Q: What does r2SCAN+rVV10 give for a single Mg atom adsorbed on Si(111) with a monolayer of Cl (one atop each top-layer Si atom)?
A: The shortest distance to an Cl atom at the transition state of the lowest-barrier hop is 2.31 Å, the perpendicular height at the transition state for the most favourable hop, referenced to the clean surface's highest atom is -0.23 Å and the magnitude of the adatom's Hirshfeld magnetic moment (spin only) at the easiest hop's transition state is 0.00 μ_B.